Computed values

ordered Nb3Al0.5Ga0.5 [Pm-3] / PW91 / average volume per atom: 17 Å³/atom
Cu2Sb-type AlGeMn(100) [P4/nmm], 3.8 Å slab / r²SCAN / average DOS within approximately ±0.2 eV of the Fermi level: 0.574 states/eV per atom / spin polarization near E_F: -47.14 % / maximum spin magnetic moment on a single atom: 3.687 Bohr magnetons
ordered Ga0.5Al0.5Sb(11-20) [R3m], 6.6 Å slab / PBE / mean nearest-neighbor separation: 2.684 Å / film thickness measured between the outermost atomic centers: 4.917 Å / smallest interatomic separation: 2.672 Å
ordered AlP0.75Sb0.25 [R3m], substitutional zinc impurity at the aluminum site (ZnAl) (site 4 of 4), 1 of 16 replaced / r²SCAN (remark: doubtful) / substitutional energy: 0.7 eV
ClY [R-3m], isolated sheet, 2L / PBE+D3(BJ) / mean nearest-neighbor separation: 2.763 Å / thickness d from the bottommost to the topmost atom: 15.72 Å / mean interlayer spacing ⟨d⟩: 9.360 Å
cubic CdTe(110), 4.7 Å slab / RPBE+D3 (remark: doubtful: it includes the strain energy of another functional's geometry) / surface energy: 0.3 J/m²
L11 NiCu [R-3m], (11-20) surface, 7.4 Å film / MACE-MPA-0 (machine-learned potential) / surface energy: 2.1 J/m²
Al2As3Ga3P2 [Cm] / HSE06@PBE / computed widest gap in the density of states around E_F: 1.792 eV / computed energy gap between occupied and unoccupied states: 1.792 eV
InScSe3 [P3m1], isolated sheet, 1L nanosheet / PBE+D3(BJ) / average electron effective mass: 0.19 m_0
rhombohedral BaO3Ti, neutral titanium monovacancy (VTi), simulation box of 35 atoms / PBEsol (remark: doubtful) / net spin magnetic moment per cell: 4.001 Bohr magnetons
erlichmanite (OsS2), substitutional nitrogen impurity at the sulfur site (NS), 1 of 32 replaced / r²SCAN / cell length a: 5.618 Å / ⟨d_NN⟩ (dopant site, 4-fold coordination): 2.198 Å / volume change per atom: -1.083 %
CdMgO3Zn [P2_1/m], substitutional copper impurity at the cadmium site (CuCd), 1 of 4 replaced / LDA (remark: doubtful: it includes the strain energy of another functional's geometry) / substitutional energy: 1.6 eV
GeSb2SeTe3 [R3m], isolated sheet, 1L nanosheet / HSE06 (remark: doubtful) / valence band maximum below the vacuum level: 4.7 eV
FeO2Sr [P4/mmm], substitutional bismuth impurity at the iron site (BiFe), 1 of 8 replaced / r²SCAN / average DOS within approximately ±0.4 eV of the Fermi level: 0.245 states/eV per atom / spin polarization near E_F: -58.71 % / net spin magnetic moment per cell: 24.06 Bohr magnetons / maximum spin magnetic moment on a single atom: 3.534 Bohr magnetons
ordered Sn0.25Ge0.625Si0.125 [R3m], neutral silicon monovacancy (VSi), pure-element reservoirs, 32-atom supercell / PBE / E_form: 1.3 eV
Ge7Si [Amm2], neutral H interstitial, 32-atom cell / PBEsol / computed energy gap between occupied and unoccupied states: 0.000 eV
Al3Cu2Ni [P-3m1] / EAM (force field) / average volume per atom: 14 Å³/atom
Ge2O8SiSn [Pmmm] / r²SCAN / average electron effective mass: 0.27 m_0
Si5Sn [P3m1], neutral tin monovacancy (VSn), simulation box of 24 atoms / SCAN (remark: doubtful) / net spin magnetic moment per cell: 0.402 Bohr magnetons / maximum spin magnetic moment on a single atom: 0.036 Bohr magnetons
PdSi2Ti(100) [Pmn2_1], 3.9 Å slab / PBE / surface energy: 1.3 J/m²
ordered AlP0.25Sb0.75 [Pmm2] / PET-OMAD-S (machine-learned potential) / highest phonon frequency at q = 0 for the cell used in the calculation: 390.5 1/cm
ordered Cd0.8Zn0.2Te(100) [Imm2], 4.6 Å slab / LDA / valence band maximum below the vacuum level: 5.6 eV
C3TaZr2(10-10) [P-3m1], 5.6 Å slab / PBEsol / average DOS within approximately ±0.2 eV of the Fermi level: 0.373 states/eV per atom
Rb2S3 [Cmc21], (100) surface, 3.7 Å film / PET-OMAD-S (machine-learned potential) / surface energy: 0.3 J/m²
β-Ge3N4(0001), 6.2 Å slab / PBEsol+D3(BJ) / computed smallest direct gap: 1.022 eV
CaFH(110) [F-43m], 11.5 Å slab / HSE06 / conduction band minimum below the vacuum level: 0.9 eV
rock-salt TiN [Fm-3m], (110) surface, 8.9 Å film / PBEsol / E_vac − E_F: 3.1 eV; vs measured: TiN (Fm-3m): work function 3.74 eV (approximate value)
CCr2NNb2 [P2_1/m] / PBEsol / average volume per atom: 11 Å³/atom
InGa2Al3N6 [P3m1], neutral Al vacancy (site 2 of 3), 36-atom cell / r²SCAN+rVV10 (remark: doubtful: the moment doesn't fit the electron count, so bands are partly filled on this k-mesh) / computed widest gap in the density of states around E_F: 1.029 eV / computed energy gap between occupied and unoccupied states: 0.000 eV
Al3CoIrNi [P4mm], neutral iridium antisite on the cobalt site (IrCo), simulation box of 24 atoms / PBEsol / average DOS within approximately ±0.4 eV of the Fermi level: 0.390 states/eV per atom / spin polarization near E_F: 5.70 % / net spin magnetic moment per cell: 1.267 Bohr magnetons / maximum spin magnetic moment on a single atom: 0.460 Bohr magnetons
Bi2O2Se(101) [I4/mmm], 3.7 Å slab / PBE / mean nearest-neighbor separation: 2.300 Å / film thickness measured between the outermost atomic centers: 1.988 Å / smallest interatomic separation: 2.132 Å
vacancy-ordered double perovskite Cl6Cs2Sn [Fm-3m] / r²SCAN / formation energy from the elements: -1.8 eV/atom